{"formula": "H interstitial near the nitrided SiO₂/4H-SiC interface on the polar faces", "case": "1.2 Å into the amorphous SiO2 from interface 2, the C face, (000-1), of 4H-SiC against nitrided SiO2, bonded to 1 N at charge +1, bonded to 1 O at charge -1", "xc": "HSE06", "remark": "one site in one model; a metastable level; the H stays a proton, with its electrons on the stack's own atoms; this method missed its lab check", "vertical transition level for charge 0 to -1 above the VBM of 4H-SiC [eV]": 2.78, "reorganization energy in the final charge state, q = 0 → -1 [eV]": 0.93, "vertical transition level for charge -1 to 0 above the VBM of 4H-SiC [eV]": 0.83, "reorganization energy in the final charge state, q = -1 → 0 [eV]": 1.03, "mass-weighted displacement ΔQ between charge states 0 and -1 [amu^½ Å]": 2.5}